monoclinic V₃NbTa₂AsP₅ (Cm) / HSE06 (remark: doubtful: it includes the strain energy of another functional's geometry) / excess enthalpy over a mechanical mixture of Cm Ta₂Nb₄AsP₅ and Cm Ta₂V₄AsP₅: 5.171 meV atom⁻¹